compound  symmetry  case  functional  remark  result  measured
Mg3Gd2Ni2  Cmmm  (110) surface, 7.6 Å film  HISS  doubtful: it includes the strain energy of another functional's geometry  surface energy 1.07 J/m^2  -
MgCu<sub>2</sub>SiSTe<sub>3</sub>  Cm  bismuth at the tellurium position (site 1 of 2), 1 in 12  HSE06  doubtful: it includes the strain energy of another functional's geometry  ΔE<sub>sub</sub> 2.11 eV  -
Ba2LaPd4Sn3  P-4m2  neutral Pd vacancy (site 2 of 3), 30-atom cell, from the pure elements  r2SCAN  -  E<sub>form</sub> 1.29 eV  -
ordered Hf<sub>0.5</sub>Ti<sub>0.5</sub>O<sub>2</sub>  Pnc2  -  MS1  -  calculated largest eigenvalue gap in the neighborhood of the Fermi level 3.735 eV; calculated E<sub>gap</sub> (HOMO-LUMO) 3.735 eV  Hf0.5Ti0.5O2 (orthorhombic, Pbcn): optical gap 3.42 eV (nanostructure, nanocrystalline sputtered film, allowed indirect transition, optical transmission)
Sc4InGaN2  P-6m2  neutral Ga-on-N antisite, 32-atom cell, from the pure elements  HSE06  doubtful: it includes the strain energy of another functional's geometry  E<sub>form</sub> 6.90 eV  -
Ca2BiAs  P4/mmm  neutral Bi vacancy, 32-atom cell  r²SCAN+rVV10  -  density of states within about 0.4 eV of the Fermi energy 0.409 states/eV per atom  -
WMo3S6Se2  Imm2  neutral H interstitial, 24-atom cell, from the pure elements  r²SCAN+D3(BJ)  -  E<sub>form</sub> 1.40 eV  -
Cs2MgI4  I4/mmm  (100) surface, 14.5 Å film  MS2  -  VBM depth below vacuum 5.31 eV  -
InAl<sub>2</sub>NAs<sub>2</sub>  -  (11-20) slab, about 8 Å thick (on the ordered crystal's own axes), with Sb for the outermost As  PBEsol  -  VBM depth below vacuum 5.15 eV  -
body-centered tetragonal Ga  -  (100) surface plane, 11.2 Å film  LDA  -  vacuum work function 4.40 eV  Ga (A11, Cmce): work function 4.16 eV (photoelectric)
intermetallic PtNi<sub>2</sub>  -  (010) slab, about 11 Å thick  PBEsol  -  density of states within about 0.2 eV of the Fermi energy 1.493 states/eV per atom; DOS spin polarization near E<sub>F</sub> -63.67 %; highest spin magnetic moment among all atomic sites 0.795 Bohr magnetons  -
NbB<sub>2</sub> (niobium boride)  P6<sub>3</sub>/mmc  -  WC  -  density of states within about 0.4 eV of the Fermi energy 0.124 states/eV per atom  -
Ag<sub>4</sub>Cu<sub>4</sub>PO<sub>5</sub>  C2  far pair  HSE06  doubtful: it includes the strain energy of another functional's geometry  pair association energy (negative favors association) -5.176 eV  -
KHBr<sub>2</sub>  I4/mcm  -  TASK  -  m<sub>e</sub>* 1.32 m₀  -
HgZn<sub>2</sub>SSe<sub>2</sub>  Cm  (010) surface plane, 6.0 Å film  r2SCAN  -  calculated minimum direct band gap 1.883 eV  -
WAl5  P-1  neutral W vacancy, 36-atom cell  r2SCAN  -  average displacement of first-nearest-neighbor atoms away from the defect site -0.011 Å; largest atomic shift in the host crystal 0.076 Å  -
ZrS<sub>3</sub> (zirconium sulfide)  -  chlorine at the sulfur position (3-fold site) in a sheet, 16.7% Cl  SCAN  -  calculated E<sub>gap</sub> (HOMO-LUMO) 0.000 eV  -
ordered Hf<sub>0.5</sub>Ti<sub>3.5</sub>CN  Pmm2  oxygen at the nitrogen position (next to 2 Hf and 4 Ti), 1 in 6  SevenNet-0 (machine-learned potential)  -  ΔE<sub>sub</sub> -0.35 eV  -
intermetallic ZrNi<sub>2</sub>In<sub>5</sub>  I4/mmm  -  SevenNet-l3i5 (machine-learned potential)  -  G<sub>Hill</sub> 16.62 GPa; Young's modulus (Voigt–Reuss–Hill average) 47.06 GPa; elastic stiffness c11 111.3 GPa; elastic stiffness c12 80.87 GPa; elastic stiffness c13 83.76 GPa; elastic stiffness c33 124.9 GPa  -
Li<sub>5</sub>CuO<sub>4</sub> (lithium copper oxide)  C2/m  (100) surface plane, 8.9 Å film  TM  doubtful: it includes the strain energy of another functional's geometry  surface energy 1.68 J/m^2  -
CePd₂Si₂  -  (100) slab, approx. thickness 8 Å, Sr instead of the outermost Ce  PBEsol  -  calculated E<sub>g</sub> 0.00 eV  -
intermetallic Sr<sub>2</sub>Sn<sub>2</sub>Bi  Cmmm  (110) surface plane, 13.1 Å film  r2SCAN  -  density of states within about 0.2 eV of the Fermi energy 0.384 states/eV per atom  -
inverse Heusler Mn<sub>2</sub>CoGe  -  magnesium at the manganese position (next to 4 Ge and 4 Mn), 1 in 16  PET-OMat-S (machine-learned potential)  -  ΔE<sub>sub</sub> 1.28 eV  -
pyrochlore Ca<sub>2</sub>Ta<sub>2</sub>O<sub>7</sub>  -  phosphorus at the oxygen position (next to 2 Ta), 1 in 28  r2SCAN  -  ΔE<sub>sub</sub> 8.39 eV  -